Within DFT-r2SCAN, an interstitial He atom in CaTi2Nb4N10 in Cm (remark: in a cell of 34 atoms) is found to have a binding energy of a single interstitial He atom of -0.47 eV and a volume change on inserting one He atom of 1.0 Å³.
An interstitial He atom in Sc2Hf3N6 in C2/m was studied in DFT-r2SCAN, where its binding energy of a single interstitial He atom equals -0.66 eV, its volume change on inserting one He atom equals 1.7 Å³ and its M_tot(host cell + one He atom) − M_tot(host cell) equals 0.00 μ_B.
Within DFT-r2SCAN, an interstitial He atom in Sc6Ni15Si7 in R3m is found to have a binding energy of a single interstitial He atom of -1.16 eV, a volume change on inserting one He atom of 2.6 Å³ and a M_tot(host cell + one He atom) − M_tot(host cell) of -0.58 μ_B.
An interstitial He atom in Na3CrO4 in Pmn21 was studied in DFT-r2SCAN (remark: in a cell of 16 atoms), where its binding energy of a single interstitial He atom equals -0.26 eV and its volume change on inserting one He atom equals 3.1 Å³.